First-principles data

Calculations on BiPS in #62 with DFT (LDA) yield a D(E) averaged from about 0.4 eV below to about 0.4 eV above EF of 0.144 states/eV per atom. With r²SCAN+D3(BJ), we obtain for TiScMgS4 in #74 a D(E) averaged from about 0.4 eV below to about 0.4 eV above EF of 0.246 states/eV per atom, a spin polarisation of the electronic states near the Fermi level of 94.22 % and a maximum atom-resolved spin moment of 0.842 Bohr magnetons. With DFT (LDA), we obtain for a substitutional Ru atom in aluminum in #139 (6.25% Ru doping) a D(E) averaged from about 0.4 eV below to about 0.4 eV above EF of 0.435 states/eV per atom. With hybrid DFT (HSE06), we obtain for a neutral Al vacancy defect in NiAs-type aluminum phosphide in #194 (72 atoms per supercell) a D(E) averaged from about 0.4 eV below to about 0.4 eV above EF of 0.207 states/eV per atom. Calculations on CrNiGe in Cmcm with DFT (PBEsol) yield a D(E) averaged from about 0.4 eV below to about 0.4 eV above EF of 0.664 states/eV per atom and a maximum atom-resolved spin moment of 2.276 Bohr magnetons. Calculations on a neutral Ti vacancy in Ti2Pt9Ge in P4/mmm (24-atom cell) with DFT (PBEsol) yield a D(E) averaged from about 0.4 eV below to about 0.4 eV above EF of 0.541 states/eV per atom. With DFT (r2SCAN), we obtain for Cu5IrZr6 in #65 a D(E) averaged from about 0.4 eV below to about 0.4 eV above EF of 0.873 states/eV per atom. Calculations on a neutral Co-on-Rh antisite in CaRhCoP2 in I-4m2 (25-atom cell) with r²SCAN+rVV10 yield a D(E) averaged from about 0.4 eV below to about 0.4 eV above EF of 0.426 states/eV per atom, a spin polarisation of the electronic states near the Fermi level of 19.37 %, a net spin magnetic moment per cell of 6.59 Bohr magnetons and a maximum atom-resolved spin moment of 1.113 Bohr magnetons.